Simulation summary

We ran rev-vdW-DF2 on K4Cd4As2BiSb [I4mm, no. 107] (-2.4% (110) biaxial strain) and found that its computed band gap is 0.00 eV.
When YZnPTe [R-3m, no. 166] is calculated with HSE06+D3, the computed band gap is 0.68 eV.
When B3N2P [Fmm2, no. 42] (external pressure of 3 GPa) is calculated with HSE06+D3(BJ), the computed band gap is 0.84 eV.
We ran rSCAN on Sn5S2SeTe2 [R-3m, no. 166] (external pressure of 8 GPa) and found that its computed band gap is 0.00 eV.